DFT results

| formula | symmetry | functional | result |
|---|---|---|---|
| YInBi2 | P4/mmm | r2SCAN+rVV10 | bare conduction-electron plasma energy E_p 7.31 eV; minimum unscreened plasma energy over polarizations 7.10 eV; energy of the lowest plasmon mode 13.64 eV; localised surface plasmon Q factor (−ε_1/ε_2) for 633 nm light 0.74; fraction of incident sunlight absorbed by an opaque specimen 26 %; luminous transmittance T_lum for a 10 nm thin film 25 % |
| MgMo4Rh5 | P4/mmm | r2SCAN meta-GGA | bare conduction-electron plasma energy E_p 6.33 eV; minimum unscreened plasma energy over polarizations 5.05 eV; energy of the lowest plasmon mode 10.19 eV; localised surface plasmon Q factor (−ε_1/ε_2) for 633 nm light 0.11; fraction of incident sunlight absorbed by an opaque specimen 31 %; luminous transmittance T_lum for a 10 nm thin film 10 % |
| cubic sodium silicide (NaSi17) | No. 227 | r2SCAN meta-GGA | bare conduction-electron plasma energy E_p 1.41 eV; energy of the lowest plasmon mode 16.04 eV; fraction of incident sunlight absorbed by an opaque specimen 69 %; luminous transmittance T_lum for a 10 nm thin film 58 %; average interband ε₂ between 800 and 2500 nm 6.8 |
| orthorhombic intermetallic LaY5Au6 | No. 65 | r2SCAN meta-GGA | bare conduction-electron plasma energy E_p 4.50 eV; energy of the lowest plasmon mode 11.99 eV; localised surface plasmon Q factor (−ε_1/ε_2) for 633 nm light 0.41; fraction of incident sunlight absorbed by an opaque specimen 38 %; luminous transmittance T_lum for a 10 nm thin film 45 %; hyperbolic bandwidth 0.00 eV |
| LaAg7Ga5 | Imm2 | r2SCAN meta-GGA | bare conduction-electron plasma energy E_p 4.02 eV; minimum unscreened plasma energy over polarizations 3.80 eV; energy of the lowest plasmon mode 10.98 eV; localised surface plasmon Q factor (−ε_1/ε_2) for 633 nm light 0.82; fraction of incident sunlight absorbed by an opaque specimen 28 %; luminous transmittance T_lum for a 10 nm thin film 22 % |
| tetragonal intermetallic SrSc2Pd3 | No. 123 | r2SCAN meta-GGA | bare conduction-electron plasma energy E_p 5.19 eV; minimum unscreened plasma energy over polarizations 4.50 eV; energy of the lowest plasmon mode 10.49 eV; localised surface plasmon Q factor (−ε_1/ε_2) for 633 nm light 0.66; fraction of incident sunlight absorbed by an opaque specimen 39 %; luminous transmittance T_lum for a 10 nm thin film 47 % |
| tetragonal manganese cobalt gallium carbide (Mn2Co4Ga2C) | No. 139 | r2SCAN meta-GGA | bare conduction-electron plasma energy E_p 3.37 eV; minimum unscreened plasma energy over polarizations 3.23 eV; energy of the lowest plasmon mode 17.41 eV; fraction of incident sunlight absorbed by an opaque specimen 49 %; luminous transmittance T_lum for a 10 nm thin film 21 %; hyperbolic bandwidth 0.00 eV |
| tetragonal lanthanum silver gold silicide (LaAgAuSi2) | No. 119 | r2SCAN meta-GGA | bare conduction-electron plasma energy E_p 4.55 eV; energy of the lowest plasmon mode 13.33 eV; fraction of incident sunlight absorbed by an opaque specimen 47 %; luminous transmittance T_lum for a 10 nm thin film 26 %; hyperbolic bandwidth 0.00 eV; average interband ε₂ between 800 and 2500 nm 23 |
| cubic intermetallic MgCu2Ga | No. 225 | r2SCAN meta-GGA | bare conduction-electron plasma energy E_p 7.94 eV; energy of the lowest plasmon mode 14.66 eV; fraction of incident sunlight absorbed by an opaque specimen 30 %; luminous transmittance T_lum for a 10 nm thin film 16 %; average interband ε₂ between 800 and 2500 nm 9.2 |
| orthorhombic ordered Hf1.5Zr0.5Ni | No. 42 | r2SCAN meta-GGA | bare conduction-electron plasma energy E_p 2.44 eV; minimum unscreened plasma energy over polarizations 2.35 eV; energy of the lowest plasmon mode 16.47 eV; localised surface plasmon Q factor (−ε_1/ε_2) for 633 nm light 0.31; fraction of incident sunlight absorbed by an opaque specimen 35 %; luminous transmittance T_lum for a 10 nm thin film 23 % |
| cubic intermetallic TiCoPdAl | No. 216 | r2SCAN meta-GGA | bare conduction-electron plasma energy E_p 2.42 eV; energy of the lowest plasmon mode 15.81 eV; fraction of incident sunlight absorbed by an opaque specimen 48 %; luminous transmittance T_lum for a 10 nm thin film 23 %; average interband ε₂ between 800 and 2500 nm 31 |
| hexagonal Ti4GaC2P | No. 187 | r2SCAN meta-GGA | bare conduction-electron plasma energy E_p 3.94 eV; minimum unscreened plasma energy over polarizations 2.63 eV; energy of the lowest plasmon mode 17.32 eV; fraction of incident sunlight absorbed by an opaque specimen 48 %; luminous transmittance T_lum for a 10 nm thin film 25 %; hyperbolic bandwidth 0.00 eV |